Calculated properties

- gaseous CoCp(C2Me2)(CO)⁺, doublet, cation of: (2-butyne)(carbonyl)(cyclopentadienyl)cobalt: ωB97X-D3(BJ) shortest Co–C bond length (central atom to ligand) 1.846 Å, maximum centre-to-ligand Co–C distance 2.175 Å, C-Co-C2Me2 angle 99 degrees, angle subtended at Co by C and the cyclopentadienyl ring centre 126 degrees, C2Me2-Co-Cp angle 131 degrees